Simulation summary

crystal, system, functional, remark, result
"slab model of the monoclinic Hf0.5Zr0.5O2 (-111) surface (P21/c, free-standing, 2 cation layers)", "Hf/Zr/Hf/Zr plane sequence, 4 O replaced per side per 44 Å² cell, with 2 F for every O removed", HSE06 on r2SCAN+rVV10 geometries, not checked against measurements; it may have no barrier to the lower form; only metastable; the k-mesh can miss a band edge, "electron affinity (EA) from the bulk conduction band minimum, higher-vacuum-level face 5.77 eV; electron affinity χ of the lower-E_vac face, referenced to the bulk conduction band minimum 5.19 eV"
the gas-phase dissociative electron attachment e⁻ + Ta(iPr)Cl4 → Ta(iPr)Cl3⁻ + Cl, -, r2SCAN-D4//ωB97X-D3(BJ), not checked against measurements, thermochemical threshold at 0 K 2.68 eV
elementary step MoOCl4* → MoOCl3* + Cl* on O-covered Mo(110) with 5.3 preadsorbed O atoms per nm², cell cross-section 1.12 nm^2, rev-vdW-DF2, "this method missed its lab check on clean surfaces' barriers; the layer rearranges into a higher form than its reference, and a lower one may exist; an adsorbed state may be short-lived; it may split as it lands", E_a from the adsorbed reactant 0.02 eV
amorphous Si3N4 with surface densities of 4.3 NH2 and 4.3 NH per nm², "reaction N-H* + HfCl4 → N-HfCl3* + HCl at a full inhibitor layer of methanesulfonic acid (bound by MeSO3H + NH2* → CH3SO3* + NH3; 3.4 per nm²), less one molecule per cell,, cell footprint 1.16 nm², gas pressure set to 10 Pa", transition-state theory on r2SCAN+rVV10, not checked against measurements; its edge-sharing tetrahedra may be unusually reactive; one patch of a glass that a learned potential made; the slab has a lower form; with estimated vibrations, "Arrhenius desorption energy E_des of the gaseous product, T = 250 °C 0.39 eV; log10 of the pre-exponential of the product desorption step in s⁻¹ at 250 °C 15.8; log10(k_des/s⁻¹) of the gaseous product at 250 °C 12.0"
a-InGaZnO4, "O atom (bonded to 1 In and 2 Ga; 3.51 Å from the defect) at an O vacancy (charge 0; the missing O was bonded to 2 In and 2 Zn; nearest metals In at 1.4 Å, Zn at 1.8 Å, In at 2.4 Å, Zn at 2.8 Å and In at 3.8 Å)", HSE06 on r2SCAN geometries, such values missed their lab check; a learned potential made the glass, C_Q (e²qQ/h) of ¹⁷O 5.63 MHz
layer of adsorbed OH on the Si-terminated IrSi(011) slab (axes labelled so that b < a < c), cell cross-section 1.57 nm^2, optB88-vdW//rev-vdW-DF2, not checked against measurements, "average formation energy per adsorbate at a coverage of 0.6 nm⁻², relative to gas-phase H2O and H2 -1.29 eV; average formation energy per adsorbate at a coverage of 2.5 nm⁻², relative to gas-phase H2O and H2 -1.34 eV; average formation energy per adsorbate at a coverage of 5.1 nm⁻², relative to gas-phase H2O and H2 -1.37 eV; average formation energy per adsorbate at a coverage of 5.7 nm⁻², relative to gas-phase H2O and H2 -1.24 eV"
Fe(CO)4 + F⁺ + 2e⁻ channel in the electron ionization of gas-phase FeF(CO)4, -, r2SCAN-D4//ωB97X-D3(BJ), not checked against measurements; a ground state's spin is unsure, thermochemical threshold at 0 K 21.28 eV
GaAs (F-43m) at 6.25% Be occupancy of the Ga site (1.4×10²¹ Be atoms per cm³), "regular array of uncharged dopant atoms, r2SCAN-optimized cell of the undoped host, site point group -43m", r2SCAN, not checked against measurements, average Be nearest-neighbor distance 2.301 Å; displacement of the Be atom from its ideal lattice site 0.00 Å; average first-shell distance around the replaced atom in the undoped lattice 2.454 Å